Ba3Sc2AmO9 (P-3m1)
functional: DFT-r2SCAN
me* (DOS): 6.0 m_e
Nc at 300 K: 3.7e+20 cm⁻³
gap to the next-higher conduction band in the same spin channel: 0.97 eV
mh*: 2.9 m_e
mdh*: 2.8 m_e
valence-band effective DOS at 300 K: 1.2e+20 cm⁻³

monoclinic Cs3CeBi2S6 (C2/m, no. 12)
functional: r²SCAN+rVV10
me* (DOS): 0.96 m_e
Nc at 300 K: 2.4e+19 cm⁻³
gap to the next-higher conduction band in the same spin channel: 0.21 eV
energy separation to the opposite-spin conduction band minimum: 0.01 eV
mdh*: 20 m_e
valence-band effective DOS at 300 K: 2.3e+21 cm⁻³

monoclinic BaAlTaO5 (C2/c, no. 15)
functional: DFT-r2SCAN
me* (DOS): 6.3 m_e
Nc at 300 K: 4e+20 cm⁻³
energy separation between the two lowest conduction bands: 0.04 eV
mh*: 2.3 m_e
mdh*: 4.4 m_e
valence-band effective DOS at 300 K: 2.3e+20 cm⁻³

Mg(XeF2)2(AsF6)2 (Pbam)
functional: r²SCAN+rVV10
me* (DOS): 5.9 m_e
Nc at 300 K: 3.6e+20 cm⁻³
energy separation between the two lowest conduction bands: 0.00 eV
mh*: 6.6 m_e
mdh*: 12 m_e
valence-band effective DOS at 300 K: 9.8e+20 cm⁻³

trigonal HgCdNiF6 (P-31c, no. 163)
functional: r²SCAN+U
me* (DOS): 0.49 m_e
Nc at 300 K: 8.5e+18 cm⁻³
gap to the next-higher conduction band in the same spin channel: 1.38 eV
mh*: 14 m_e
mdh*: 14 m_e
valence-band effective DOS at 300 K: 1.3e+21 cm⁻³

triclinic Sr3LaFe2Ta2O12 (P1, no. 1)
functional: r²SCAN+U
me* (DOS): 5.2 m_e
Nc at 300 K: 3e+20 cm⁻³
gap to the next-higher conduction band in the same spin channel: 0.05 eV
mh*: 18 m_e
mdh*: 12 m_e
valence-band effective DOS at 300 K: 1e+21 cm⁻³

monoclinic BaLaSb2Te6 (P2_1/c, no. 14)
functional: r²SCAN+rVV10
me* (DOS): 0.94 m_e
Nc at 300 K: 2.3e+19 cm⁻³
energy separation between the two lowest conduction bands: 0.00 eV
mh*: 0.39 m_e
mdh*: 1.5 m_e
valence-band effective DOS at 300 K: 4.6e+19 cm⁻³

K2TmPuO6 (Fm-3m)
functional: DFT-r2SCAN
me* (DOS): 21 m_e
Nc at 300 K: 2.4e+21 cm⁻³
gap to the next-higher conduction band in the same spin channel: 0.00 eV
mh*: 5.8 m_e
mdh*: 29 m_e
valence-band effective DOS at 300 K: 3.9e+21 cm⁻³

monoclinic Mn11Fe(PO4)12 (Pm, no. 6)
functional: r²SCAN+U
me* (DOS): 2.8 m_e
Nc at 300 K: 1.2e+20 cm⁻³
gap to the next-higher conduction band in the same spin channel: 0.05 eV
energy separation to the opposite-spin conduction band minimum: 0.12 eV
mh*: 1.7 m_e
mdh*: 2.5 m_e

orthorhombic K4SnSe4 (Pnma, no. 62)
functional: r²SCAN+rVV10
me* (DOS): 0.39 m_e
Nc at 300 K: 6e+18 cm⁻³
energy separation between the two lowest conduction bands: 0.35 eV
mh*: 3.2 m_e
mdh*: 3.8 m_e
valence-band effective DOS at 300 K: 1.9e+20 cm⁻³

orthorhombic Hf(SO4)2 (Pnma, no. 62)
functional: DFT-r2SCAN
me* (DOS): 4.5 m_e
Nc at 300 K: 2.4e+20 cm⁻³
energy separation between the two lowest conduction bands: 0.00 eV
mh*: 8.2 m_e
mdh*: 10 m_e
valence-band effective DOS at 300 K: 8.2e+20 cm⁻³

monoclinic C16H13Br2NO (P2_1/m, no. 11)
functional: r²SCAN+rVV10
me* (DOS): 4.0 m_e
Nc at 300 K: 2e+20 cm⁻³
energy separation between the two lowest conduction bands: 0.08 eV
mh*: 4.7 m_e
mdh*: 5.6 m_e
valence-band effective DOS at 300 K: 3.3e+20 cm⁻³

triclinic Zn2Co3O8 (P-1, no. 2)
functional: r²SCAN+U
me* (DOS): 13 m_e
Nc at 300 K: 1.2e+21 cm⁻³
gap to the next-higher conduction band in the same spin channel: 0.11 eV
mh*: 3.1 m_e
mdh*: 5.1 m_e
valence-band effective DOS at 300 K: 2.9e+20 cm⁻³

cubic K2NaYF6
functional: DFT-r2SCAN
me* (DOS): 0.56 m_e
Nc at 300 K: 1.1e+19 cm⁻³
energy separation between the two lowest conduction bands: 1.86 eV
mh*: 5.5 m_e
mdh*: 19 m_e
valence-band effective DOS at 300 K: 2.1e+21 cm⁻³

rhombohedral Rb3LaCl6 (R-3, no. 148)
functional: r²SCAN+rVV10
me* (DOS): 35 m_e
Nc at 300 K: 5.3e+21 cm⁻³
energy separation between the two lowest conduction bands: 0.07 eV
mh*: 14 m_e
mdh*: 17 m_e
valence-band effective DOS at 300 K: 1.7e+21 cm⁻³

monoclinic Tl3Sc2PuSe6 (C2/m, no. 12)
functional: r²SCAN+rVV10
me* (DOS): 13 m_e
Nc at 300 K: 1.2e+21 cm⁻³
gap to the next-higher conduction band in the same spin channel: 0.01 eV
mh*: 12 m_e
mdh*: 3.4 m_e
valence-band effective DOS at 300 K: 1.6e+20 cm⁻³

orthorhombic TaClF8 (Pcca, no. 54)
functional: r²SCAN+rVV10
me* (DOS): 9.1 m_e
Nc at 300 K: 6.9e+20 cm⁻³
energy separation between the two lowest conduction bands: 0.00 eV
mh*: 23 m_e
mdh*: 16 m_e
valence-band effective DOS at 300 K: 1.6e+21 cm⁻³

Ca3Al2N4 (Pnnm)
functional: DFT-r2SCAN
me* (DOS): 0.42 m_e
Nc at 300 K: 6.9e+18 cm⁻³
energy separation between the two lowest conduction bands: 0.17 eV
mh*: 1.2 m_e
mdh*: 2.9 m_e
valence-band effective DOS at 300 K: 1.2e+20 cm⁻³

monoclinic LiZnF4 (P2_1/c, no. 14)
functional: DFT-r2SCAN
me* (DOS): 3.5 m_e
Nc at 300 K: 1.6e+20 cm⁻³
gap to the next-higher conduction band in the same spin channel: 0.03 eV
mh*: 3.7 m_e
mdh*: 2.5 m_e
valence-band effective DOS at 300 K: 1e+20 cm⁻³

monoclinic MgNiFe4O8 (C2/m, no. 12)
functional: r²SCAN+U
me* (DOS): 2.3 m_e
Nc at 300 K: 8.5e+19 cm⁻³
gap to the next-higher conduction band in the same spin channel: 0.35 eV
energy separation to the opposite-spin conduction band minimum: 0.64 eV
mh*: 1.5 m_e
mdh*: 0.96 m_e

Fr2Pd3S4 (Fmmm)
functional: r²SCAN+rVV10
me* (DOS): 3.8 m_e
Nc at 300 K: 1.9e+20 cm⁻³
energy separation between the two lowest conduction bands: 0.17 eV
mh*: 3.9 m_e
mdh*: 3.2 m_e
valence-band effective DOS at 300 K: 1.4e+20 cm⁻³

C14H10N2OS (Pc)
functional: r²SCAN+rVV10
me* (DOS): 5.1 m_e
Nc at 300 K: 2.9e+20 cm⁻³
energy separation between the two lowest conduction bands: 0.00 eV
mh*: 1.5 m_e
mdh*: 3.0 m_e
valence-band effective DOS at 300 K: 1.3e+20 cm⁻³

baddeleyite-type NbON
functional: DFT-r2SCAN
me* (DOS): 1.3 m_e
Nc at 300 K: 3.6e+19 cm⁻³
energy separation between the two lowest conduction bands: 0.33 eV
mh*: 1.5 m_e
mdh*: 3.1 m_e
valence-band effective DOS at 300 K: 1.4e+20 cm⁻³

tetragonal CePaS4 (I4_1/amd, no. 141)
functional: DFT-r2SCAN
me* (DOS): 6.8 m_e
Nc at 300 K: 4.4e+20 cm⁻³
gap to the next-higher conduction band in the same spin channel: 0.00 eV
mh*: 17 m_e
mdh*: 11 m_e
valence-band effective DOS at 300 K: 8.7e+20 cm⁻³